{"formula": "K2NiO4Pb", "sg": "P2/m", "case": "no spin", "xc": "DFT-r2SCAN", "total energy relative to the FM-initialised calculation [meV per Ni atom]": 1495}